First-principles data

Sr16Ni13H48 (space group Fm-3m) by PBEsol -> bulk modulus B0 73 GPa
cubic FePt12O16 (iron platinum oxide) (space group Fm-3) by r2SCAN+U -> bulk modulus B0 232 GPa
tetragonal Sc2SnSbTe2 (space group P-4m2) by r2SCAN+rVV10 -> bulk modulus B0 69 GPa
hexagonal CaGa2N2 (calcium gallium nitride) (space group P63/mmc) by r²SCAN -> bulk modulus B0 135 GPa
orthorhombic intermetallic YNi2CuBe2 (space group Cmmm) by PBEsol -> bulk modulus B0 138 GPa
monoclinic CrMoSe4 (chromium molybdenum selenide) (space group Pm) by r2SCAN+rVV10 -> bulk modulus B0 43 GPa
trigonal intermetallic Ba2Pd (space group P-3m1) by r²SCAN -> bulk modulus B0 13 GPa
tetragonal Ti2ReB2 (titanium rhenium boride) (space group P4/mbm) by r²SCAN -> bulk modulus B0 263 GPa
hexagonal intermetallic BaPdCu (space group P-6m2) by LDA -> bulk modulus B0 63 GPa
tetragonal scheelite BiVO4 by r2SCAN+D4 -> bulk modulus B0 142 GPa [experiment: BiVO4 (C2/c): bulk modulus 150 GPa]
LiIrSe2 (space group R-3m) by r2SCAN+rVV10 -> bulk modulus B0 66 GPa
cubic AgSbO3 (space group Fd-3m) by r²SCAN -> bulk modulus B0 149 GPa
orthorhombic ZnAl2SiN4 (space group Pmc21) by r²SCAN -> bulk modulus B0 213 GPa
cubic InCr2Te4 (indium chromium telluride) (space group Fd-3m) by r²SCAN -> bulk modulus B0 50 GPa
monoclinic PbAs2Po4 (space group C2/m) by r2SCAN+rVV10 -> bulk modulus B0 29 GPa
LiMnN2 (space group I-42d) by r²SCAN -> bulk modulus B0 98 GPa
K12TaO6 (space group R-3) by r²SCAN -> bulk modulus B0 4 GPa
orthorhombic Ba2CdSe3 (barium cadmium selenide) (space group Pnma) by r2SCAN+rVV10 -> bulk modulus B0 41 GPa
monoclinic Hg2Ni3O8 (mercury nickel oxide) (space group C2/m) by r2SCAN+U+rVV10 -> bulk modulus B0 161 GPa
rhombohedral Ca5Zr3Nb2C4O6 (space group R-3m) by r²SCAN -> bulk modulus B0 174 GPa
tetragonal BaOs4Si4 (barium osmium silicide) (space group I4/m) by r²SCAN -> bulk modulus B0 193 GPa
Rb4La2BiSbF16 (space group P1) by r²SCAN -> bulk modulus B0 44 GPa
CsScP2S6 (space group P312) by r2SCAN+rVV10 -> bulk modulus B0 24 GPa
rhombohedral Ba4NiFeRe2O12 (space group R-3m) by r²SCAN -> bulk modulus B0 151 GPa
C14 Laves phase KAu2 by r²SCAN -> bulk modulus B0 62 GPa
tetragonal Cs3RbPb2Si2 (cesium rubidium lead silicide) (space group I-4c2) by r²SCAN -> bulk modulus B0 12 GPa
hexagonal RbCl (rubidium chloride) (space group P63/mmc) by r²SCAN -> bulk modulus B0 16 GPa [experiment: RbCl (Fm-3m): bulk modulus 16.2 GPa (304 K)]
orthorhombic Al5Sb3Te3 (space group Pmm2) by r2SCAN+rVV10 -> bulk modulus B0 41 GPa
trigonal KBaSnNb3O9 (space group P3m1) by r²SCAN -> bulk modulus B0 169 GPa
cubic Hf4CN3 (space group Pm-3m) by r²SCAN -> bulk modulus B0 275 GPa
orthorhombic AgUS3 (silver uranium sulfide) (space group Pnma) by r²SCAN -> bulk modulus B0 49 GPa
orthorhombic V6O13 (vanadium oxide) (space group Fmmm) by r²SCAN -> bulk modulus B0 184 GPa